Calculated properties

crystal  space group  system  functional  largest B–ligand distance in the first coordination shell [Å]  ΔV/V0 [%]
AlB2N3  Cm  at 8 GPa  r2SCAN+rVV10  1.473  -3.994